Relaxed structures from a DFT study of the P vacancy at the P core of the perfect 60° dislocation in InP (F-43m)

They can include metastable forms and reference structures, such as a clean host or a free molecule. Learned potentials proposed many of the starting structures, and made any amorphous part.

The defect in the dipole's cell (In288P287, charge +1), relaxed in r2SCAN:
575
Lattice="19.6787 -20.5315 -0.9592 23.5939 20.5315 0.4259 0 0 16.707" pbc="T T T"
P 25.762 -0.474 -0.309
P 23.938 -3.849 -0.027
In 19.075 -2.98 -0.028
In 26.35 -2.992 -0.027
P 21.716 -7.259 0.136
In 24.122 -6.411 0.113
P 16.735 -3.891 0.063
P 31.579 -3.573 0.109
In 12.028 -3.245 0.079
P 21.506 -17.536 0.193
In 23.957 -16.653 0.194
P 24.129 -14.089 0.221
In 26.571 -13.252 0.249
P 26.64 -10.668 0.209
In 21.778 -9.82 0.203
In 29.076 -9.808 0.246
P 29.093 -7.195 0.162
In 16.916 -6.435 0.203
In 31.52 -6.231 0.211
In 16.806 -16.692 0.253
P 16.951 -14.139 0.319
In 19.343 -13.246 0.25
P 19.38 -10.689 0.253
In 14.631 -9.879 0.386
P 14.569 -7.351 0.402
In 34.208 -2.895 0.411
P 12.24 -10.704 0.528
In 9.831 -6.556 0.601
P 42.14 -0.474 0.569
In 37.476 0.434 0.606
P 7.423 -7.303 0.723
P 9.754 -4.039 0.715
P 35.004 -0.416 0.689
P 37.998 2.957 0.757
In 5.345 -2.929 0.888
In 33.445 4.07 0.936
In 35.852 7.309 0.879
P 6.012 -0.433 1.016
P 33.436 6.577 0.993
In 1.314 0.463 1.094
P 31.087 3.188 1.069
In 31.022 10.705 1.083
In 8.511 0.39 1.196
P 9.163 2.904 1.176
In 28.66 7.362 1.167
P 28.625 9.889 1.191
P 11.761 6.21 1.324
P 26.313 6.427 1.305
P 14.202 9.798 1.287
P 21.478 9.802 1.347
In 16.637 10.656 1.344
In 23.878 10.686 1.304
P 16.723 13.242 1.335
P 23.949 13.243 1.333
In 26.343 14.149 1.278
In 11.739 3.555 1.44
In 26.447 3.882 1.364
P 19.098 6.371 1.41
In 14.173 7.177 1.377
In 21.505 7.24 1.386
In 19.169 14.084 1.366
P 19.401 16.648 1.427
P 26.538 16.701 1.361
In 21.859 17.538 1.424
P 16.823 2.936 1.515
P 24.106 2.959 1.489
In 19.242 3.807 1.519
P 14.769 -0.527 1.691
P 29.319 -0.42 1.736
In 17.175 0.39 1.719
In 24.533 0.429 1.745
P 22.17 -0.464 1.775
In 22.67 -2.991 2.038
In 31.42 0.863 2.025
P 20.287 -3.849 2.08
P 27.684 -3.806 2.096
In 15.445 -3.02 2.074
In 30.124 -2.896 2.136
P 25.377 -7.246 2.213
In 20.493 -6.402 2.217
In 27.8 -6.385 2.233
P 17.934 -17.579 2.332
In 20.349 -16.663 2.289
P 20.521 -14.105 2.333
In 22.936 -13.233 2.312
P 22.992 -10.668 2.293
P 30.276 -10.733 2.348
In 18.193 -9.822 2.344
In 25.413 -9.82 2.292
P 18.114 -7.274 2.295
P 32.732 -7.172 2.323
P 13.117 -3.882 2.318
In 15.807 -13.25 2.418
In 13.326 -6.415 2.444
P 15.818 -10.714 2.456
In 35.204 -6.395 2.46
P 35.395 -3.815 2.506
In 11.04 -9.858 2.619
In 37.914 -2.997 2.561
P 10.992 -7.339 2.687
P 38.57 -0.489 2.688
In 41.024 0.422 2.666
In 6.315 -6.397 2.836
In 34.048 0.684 2.816
P 6.449 -3.861 2.931
In 8.816 -2.958 2.858
In 36.945 3.924 2.858
P 37.009 6.452 2.95
P 9.829 -0.641 3.03
P 34.554 3.167 3
In 32.257 7.397 3.094
P 2.488 -0.433 3.157
In 4.974 0.45 3.173
P 5.476 2.99 3.229
In 29.913 4.061 3.169
P 29.869 6.571 3.243
P 32.219 9.914 3.158
In 7.981 3.796 3.286
P 8.096 6.379 3.298
In 27.457 10.745 3.294
P 27.512 13.286 3.346
In 10.558 7.181 3.379
In 25.116 7.288 3.397
P 17.843 9.769 3.434
P 25.08 9.839 3.382
In 20.265 10.645 3.436
In 13.004 10.734 3.356
P 20.359 13.215 3.449
In 22.777 14.103 3.43
P 13.034 2.567 3.536
P 27.645 3.017 3.459
P 15.408 6.265 3.469
P 22.736 6.397 3.472
In 17.831 7.182 3.488
P 23.017 16.662 3.5
In 25.438 17.588 3.469
P 20.513 2.965 3.616
In 15.453 3.639 3.583
In 22.895 3.842 3.564
P 18.524 -0.451 3.823
In 20.906 0.422 3.816
In 28.079 0.506 3.785
P 25.762 -0.467 3.868
In 13.373 -0.135 3.876
P 23.938 -3.844 4.148
In 19.017 -2.975 4.128
In 26.35 -2.986 4.148
P 16.662 -3.857 4.209
P 21.715 -7.253 4.31
P 29.093 -7.197 4.338
In 24.12 -6.405 4.288
P 31.577 -3.573 4.284
P 21.517 -17.538 4.368
In 16.804 -16.69 4.427
In 23.971 -16.667 4.361
P 24.136 -14.099 4.396
In 26.581 -13.267 4.425
In 19.341 -13.24 4.423
P 19.382 -10.684 4.426
P 26.643 -10.679 4.386
In 21.779 -9.813 4.376
In 29.077 -9.812 4.422
In 16.894 -6.395 4.366
In 31.519 -6.232 4.386
P 16.952 -14.138 4.492
In 14.616 -9.828 4.527
P 14.536 -7.294 4.504
In 12.171 -2.699 4.462
In 34.204 -2.895 4.585
P 12.236 -10.683 4.682
P 42.169 -0.473 4.739
In 9.879 -6.415 4.794
In 37.468 0.436 4.778
P 7.476 -7.24 4.909
P 9.934 -3.891 4.904
P 34.997 -0.415 4.862
P 37.997 2.957 4.931
In 5.406 -2.924 5.042
In 35.852 7.328 5.045
In 8.771 0.312 5.127
In 33.446 4.077 5.109
P 6.184 -0.454 5.235
P 31.089 3.192 5.243
P 33.439 6.585 5.163
In 1.358 0.456 5.254
In 28.671 7.387 5.344
In 31.046 10.761 5.262
P 9.215 2.871 5.37
P 28.65 9.917 5.368
In 26.361 14.16 5.446
In 11.775 3.602 5.525
In 26.45 3.892 5.541
P 11.772 6.239 5.477
P 26.323 6.44 5.481
In 14.187 7.191 5.529
P 14.208 9.808 5.456
P 21.49 9.816 5.521
In 16.643 10.662 5.514
In 23.889 10.697 5.475
P 16.728 13.247 5.509
P 23.966 13.254 5.506
In 19.175 14.088 5.539
P 26.585 16.71 5.532
P 19.114 6.396 5.583
In 21.52 7.257 5.555
P 19.411 16.651 5.601
In 21.872 17.541 5.597
P 16.865 2.955 5.684
P 24.109 2.967 5.665
In 19.266 3.839 5.682
P 15.056 -0.522 5.909
P 22.152 -0.454 5.948
P 29.321 -0.418 5.91
In 17.367 0.432 5.93
In 24.522 0.433 5.918
P 20.27 -3.843 6.23
In 22.656 -2.982 6.203
In 31.421 0.868 6.201
P 27.685 -3.803 6.27
In 15.519 -3.01 6.345
In 30.125 -2.894 6.311
P 25.378 -7.243 6.385
In 20.483 -6.396 6.385
In 27.801 -6.382 6.408
P 17.935 -17.58 6.502
In 20.348 -16.658 6.454
P 20.52 -14.101 6.503
In 22.934 -13.229 6.476
P 22.992 -10.665 6.464
P 30.278 -10.741 6.524
In 18.186 -9.815 6.51
In 25.413 -9.816 6.461
P 18.102 -7.265 6.451
P 32.731 -7.173 6.497
P 13.211 -3.949 6.51
In 15.803 -13.236 6.58
P 15.807 -10.697 6.596
In 13.369 -6.46 6.614
In 35.203 -6.395 6.634
P 35.392 -3.815 6.678
In 37.909 -2.996 6.729
In 11.041 -9.861 6.781
P 11.011 -7.347 6.847
In 41.019 0.424 6.82
P 38.566 -0.489 6.855
In 6.301 -6.415 7.014
In 8.81 -3.109 7.049
In 34.049 0.687 6.99
In 36.945 3.93 7.029
P 6.414 -3.88 7.128
P 37.007 6.458 7.114
P 34.555 3.17 7.172
P 2.526 -0.432 7.327
In 5.03 0.443 7.327
In 29.914 4.06 7.343
In 32.257 7.396 7.265
P 32.22 9.911 7.33
P 9.611 -0.675 7.434
P 5.483 2.986 7.409
In 7.989 3.761 7.448
P 29.869 6.57 7.418
P 8.106 6.354 7.474
In 13.004 10.732 7.529
In 27.453 10.739 7.467
P 27.499 13.278 7.523
P 27.645 3.017 7.634
P 15.455 6.373 7.641
P 22.736 6.401 7.647
In 10.565 7.169 7.551
In 25.115 7.288 7.572
P 17.865 9.812 7.61
P 25.076 9.838 7.557
In 20.286 10.668 7.611
P 20.372 13.234 7.624
In 22.791 14.114 7.602
In 25.465 17.592 7.632
P 13.149 2.852 7.654
In 15.566 3.792 7.736
In 22.895 3.848 7.741
In 17.877 7.238 7.664
P 23.036 16.671 7.672
In 13.656 0.298 7.84
P 20.515 2.97 7.791
P 25.76 -0.467 8.039
In 20.946 0.434 8.03
In 28.078 0.505 7.958
P 18.58 -0.454 8.062
P 23.935 -3.843 8.312
In 19.077 -2.978 8.321
In 26.348 -2.987 8.321
P 16.737 -3.888 8.424
P 21.51 -17.533 8.534
In 23.96 -16.648 8.522
In 21.776 -9.814 8.547
P 21.712 -7.253 8.477
P 29.093 -7.195 8.513
In 24.118 -6.404 8.458
P 31.578 -3.572 8.46
In 16.803 -16.689 8.595
P 24.131 -14.084 8.564
In 26.576 -13.256 8.581
In 19.339 -13.24 8.594
P 19.377 -10.683 8.592
P 26.642 -10.671 8.555
In 29.078 -9.809 8.594
In 16.92 -6.429 8.556
In 31.521 -6.23 8.562
In 12.103 -3.158 8.649
P 11.488 -0.699 8.611
P 16.949 -14.136 8.655
In 14.629 -9.874 8.7
P 14.568 -7.346 8.674
P 12.237 -10.699 8.847
In 34.206 -2.893 8.76
P 42.145 -0.471 8.898
In 37.471 0.437 8.949
In 9.823 -6.592 8.966
P 35 -0.414 9.036
P 7.413 -7.321 9.088
P 9.814 -4.098 9.115
P 37.995 2.96 9.103
In 5.385 -2.934 9.241
In 35.851 7.314 9.217
In 33.444 4.07 9.283
P 33.436 6.577 9.335
In 1.322 0.465 9.386
P 31.088 3.183 9.416
In 31.016 10.693 9.438
P 6.114 -0.453 9.47
In 8.66 0.401 9.533
In 28.658 7.358 9.521
P 28.619 9.883 9.546
P 9.23 2.911 9.58
P 14.209 9.823 9.637
In 26.352 14.153 9.624
In 11.805 3.608 9.706
In 26.446 3.882 9.717
P 11.777 6.248 9.664
P 26.31 6.427 9.657
In 14.19 7.211 9.71
In 21.518 7.251 9.735
P 21.487 9.812 9.698
In 16.646 10.672 9.692
In 23.886 10.693 9.652
P 23.958 13.25 9.684
P 16.727 13.254 9.686
In 19.174 14.091 9.713
P 26.568 16.703 9.716
P 24.106 2.961 9.842
P 19.113 6.386 9.761
P 19.403 16.654 9.772
In 21.861 17.542 9.756
P 16.853 2.95 9.861
In 19.266 3.823 9.864
P 14.9 -0.544 10.068
P 22.185 -0.462 10.142
P 29.317 -0.421 10.086
In 17.27 0.405 10.093
In 24.544 0.432 10.104
P 20.306 -3.855 10.422
P 27.682 -3.806 10.445
In 22.686 -2.99 10.388
In 31.422 0.858 10.374
In 15.538 -3.022 10.494
In 30.123 -2.896 10.487
In 20.344 -16.66 10.627
P 22.987 -10.662 10.638
In 25.41 -9.815 10.634
P 18.124 -7.287 10.639
P 25.374 -7.241 10.559
In 20.501 -6.407 10.568
In 27.8 -6.385 10.584
P 17.929 -17.575 10.677
P 20.517 -14.102 10.678
In 22.93 -13.226 10.652
P 30.277 -10.727 10.701
In 18.195 -9.835 10.691
P 32.732 -7.166 10.676
P 13.271 -4.063 10.702
In 15.808 -13.262 10.757
P 15.818 -10.727 10.774
In 13.384 -6.582 10.784
In 35.204 -6.391 10.813
P 35.393 -3.811 10.856
In 37.912 -2.994 10.907
In 11.045 -9.925 10.963
P 11.011 -7.416 11.027
P 38.564 -0.486 11.03
In 41.017 0.427 10.995
In 6.285 -6.446 11.195
In 34.051 0.682 11.167
In 36.945 3.923 11.206
P 6.392 -3.906 11.318
In 8.801 -3.193 11.261
P 34.553 3.166 11.349
P 37.005 6.451 11.291
In 32.253 7.367 11.443
P 2.408 -0.426 11.487
In 4.848 0.493 11.459
In 29.911 4.043 11.519
P 32.213 9.879 11.507
P 5.458 3.009 11.572
In 7.961 3.828 11.628
P 8.092 6.401 11.645
P 29.862 6.551 11.595
In 27.441 10.725 11.646
In 10.559 7.188 11.725
P 25.064 9.829 11.736
In 13.004 10.742 11.709
P 27.48 13.265 11.704
P 9.579 -0.763 11.824
P 27.64 3.007 11.811
P 15.443 6.362 11.82
P 22.73 6.394 11.826
In 17.871 7.229 11.84
In 25.11 7.279 11.75
P 17.857 9.804 11.787
In 20.278 10.661 11.787
P 20.359 13.226 11.8
In 22.775 14.106 11.776
P 22.996 16.664 11.842
In 25.409 17.587 11.793
P 13.119 2.833 11.868
In 15.561 3.782 11.922
In 22.894 3.84 11.919
P 20.513 2.964 11.973
In 13.696 0.328 12.128
In 28.081 0.498 12.141
P 18.557 -0.461 12.205
P 25.764 -0.473 12.228
In 20.932 0.426 12.19
P 23.944 -3.849 12.503
In 19.089 -2.981 12.491
In 26.355 -2.992 12.503
In 24.123 -6.411 12.641
P 16.75 -3.898 12.577
P 31.578 -3.573 12.638
P 21.501 -17.532 12.713
In 23.948 -16.642 12.702
P 24.126 -14.079 12.742
P 26.638 -10.66 12.734
In 21.778 -9.82 12.73
P 21.718 -7.26 12.665
P 29.093 -7.196 12.692
In 16.926 -6.445 12.729
In 31.52 -6.231 12.742
In 16.804 -16.692 12.779
P 16.947 -14.138 12.845
In 19.341 -13.249 12.776
In 26.568 -13.24 12.767
P 19.379 -10.692 12.779
In 29.078 -9.81 12.778
In 12.124 -3.433 12.834
In 14.641 -9.92 12.88
P 14.588 -7.397 12.857
In 34.207 -2.894 12.94
P 11.528 -0.925 12.912
P 12.24 -10.718 13.041
In 9.813 -6.69 13.147
P 42.124 -0.472 13.084
In 37.476 0.436 13.131
P 35.002 -0.414 13.216
P 7.392 -7.36 13.264
P 9.793 -4.199 13.31
P 37.995 2.959 13.284
In 5.302 -2.939 13.388
In 35.852 7.296 13.401
In 33.444 4.062 13.462
P 33.435 6.568 13.518
P 5.88 -0.42 13.577
In 1.291 0.471 13.588
P 31.087 3.178 13.596
In 31.003 10.656 13.613
In 8.298 0.458 13.654
P 9.151 2.906 13.729
In 28.65 7.34 13.697
P 28.604 9.863 13.723
P 11.756 6.249 13.84
P 26.301 6.414 13.836
P 14.203 9.815 13.814
In 23.876 10.686 13.83
In 26.329 14.145 13.8
In 11.742 3.617 13.903
In 26.44 3.871 13.895
P 19.108 6.385 13.939
In 14.18 7.201 13.891
In 21.514 7.246 13.913
P 21.478 9.806 13.876
In 16.641 10.664 13.871
P 16.723 13.249 13.864
P 23.939 13.242 13.86
In 19.17 14.087 13.893
P 26.503 16.698 13.878
In 21.854 17.539 13.944
P 16.85 2.949 14.045
P 24.098 2.953 14.021
In 19.263 3.825 14.043
P 19.397 16.65 13.952
P 14.97 -0.545 14.25
P 22.155 -0.466 14.318
P 29.322 -0.424 14.266
In 17.327 0.414 14.268
In 24.523 0.423 14.28
P 20.293 -3.855 14.605
P 27.686 -3.807 14.627
In 22.676 -2.992 14.567
In 31.425 0.856 14.558
P 25.377 -7.244 14.742
In 20.496 -6.408 14.748
In 15.582 -3.036 14.654
In 30.127 -2.898 14.667
In 20.347 -16.664 14.815
In 22.933 -13.232 14.838
P 22.99 -10.667 14.822
In 25.41 -9.817 14.819
P 18.117 -7.286 14.823
In 27.801 -6.385 14.763
P 17.932 -17.579 14.86
P 20.519 -14.106 14.861
In 15.806 -13.253 14.949
P 30.276 -10.741 14.883
In 18.191 -9.836 14.873
P 32.73 -7.174 14.854
P 13.361 -4.158 14.875
P 15.811 -10.715 14.983
In 13.415 -6.667 14.982
In 35.202 -6.397 14.992
P 35.392 -3.816 15.036
In 37.911 -2.997 15.09
In 11.042 -9.933 15.155
P 11.019 -7.423 15.223
P 38.565 -0.489 15.215
In 41.018 0.423 15.19
P 11.403 -0.901 15.255
In 34.055 0.682 15.348
In 6.256 -6.471 15.362
In 8.654 -3.198 15.355
In 36.946 3.922 15.389
P 6.281 -3.935 15.461
P 34.554 3.166 15.532
P 37.007 6.45 15.48
In 32.252 7.366 15.624
P 9.284 -0.715 15.665
P 2.394 -0.426 15.682
In 4.826 0.501 15.697
In 29.911 4.044 15.697
P 32.211 9.879 15.688
P 5.443 3.013 15.753
In 7.944 3.828 15.809
P 8.084 6.402 15.824
P 29.861 6.552 15.773
In 27.431 10.712 15.824
In 10.556 7.168 15.923
In 25.103 7.271 15.929
P 25.054 9.82 15.914
In 13.002 10.73 15.892
P 27.456 13.249 15.877
P 27.641 3.006 15.989
P 15.437 6.36 15.999
P 22.723 6.386 16.006
In 17.865 7.224 16.019
P 17.854 9.799 15.966
In 20.276 10.658 15.967
P 20.358 13.223 15.98
In 22.774 14.105 15.96
P 22.998 16.662 16.028
In 25.414 17.584 15.994
P 13.092 2.872 16.051
In 15.549 3.782 16.106
In 22.885 3.833 16.099
In 13.601 0.361 16.204
P 20.501 2.959 16.154
In 28.078 0.497 16.315
P 18.529 -0.463 16.408
In 20.91 0.422 16.378
